First-principles data

## ordered Mg₀.₈₇₅Zn₀.₁₂₅O (Cmmm), chlorine-on-oxygen substitution (site 2 of 4), 1-in-16 replacement
DFT (PBE) results
calculated widest gap near the Fermi level: 3.532 eV
calculated gap between filled and empty levels: 0.000 eV

## TaNb₂C₃ (Immm), (001) slab, d_slab = 19.0 Å
WC results
remark: doubtful: it includes the strain energy of another functional's geometry
surface energy: 3.3 J/m²

## Cu₂TlInSe₄ (I4̄), zinc-on-copper substitution (site 2 of 2), 1-in-8 replacement
DFT (PBEsol) results
remark: doubtful: it includes the strain energy of another functional's geometry
substitution energy: -0.6 eV

## NaInTe2 (I4/mcm), (101) surface, 8.1 Å film
DFT (PBEsol) results
electron affinity: 3.9 eV

## WSeTe (Imm2), 2D form, layer count 1
rev-vdW-DF2 results
mean distance to the nearest neighbour: 2.606 Å
height between the outermost atoms: 3.691 Å
lattice constant a: 3.424 Å
lattice constant b: 5.916 Å

## BiInSe₃ (R3m), 2D form, layer count 1
PBE0@PBE results
calculated smallest direct gap: 2.683 eV

## CoNiGe₂ (Pmn2₁), (100) slab, d_slab = 3.4 Å
DFT (PBE) results
work function: 4.5 eV

## α-cristobalite-like CO₂, (100) slab, d_slab = 9.9 Å
DFT (PBE) results
remark: doubtful: it includes the strain energy of another functional's geometry
surface energy: 0.2 J/m²

## ordered Mg₀.₇₅Cd₀.₂₅S (R3m), copper-on-cadmium substitution, biaxial ε_∥ = -1.5% on (111), doping level 1/4
DFT (PBEsol) results
largest spin moment on one atom: 0.373 μB

## La2MgIn9 (P-3m1), neutral La interstitial, 36-atom cell, from the pure elements
DFT (PBE) results
formation energy: -1.4 eV

## ordered In₀.₅Ga₀.₅Bi (P4₂/nmc), (001) slab, d_slab = 19.7 Å
PW91 results
remark: doubtful
density of states within about 0.2 eV of the Fermi level: 0.332 states/eV per atom

## WCTe (Cmc2₁), 2D form, layer count 1
DFT-LDA results
density of states within about 0.2 eV of the Fermi level: 0.448 states/eV per atom

## Al₃PAs₂ (Imm2), tin-on-aluminum substitution (next to 2 As and 2 P), 1-in-15 replacement
rSCAN results
remark: doubtful: it includes the strain energy of another functional's geometry
substitution energy: 2.2 eV

## B1 MgO, (110) slab, d_slab = 9.0 Å
HSE06@PBE results
calculated smallest direct gap: 3.617 eV
lab value: bulk MgO (Fm-3m): band gap 7.7 eV (direct, optical)

## TaTiO₄ (Cmmm), (010) slab, d_slab = 13.6 Å
DFT (PBE) results
density of states within about 0.2 eV of the Fermi level: 0.416 states/eV per atom
spin polarisation near the Fermi level: 70.03 %
largest spin moment on one atom: 0.419 μB

## diamond cubic Si (Fd-3m), neutral Si interstitial, 54-atom cell, from the pure elements
SCC-DFTB (tight binding) results
formation energy: 6.4 eV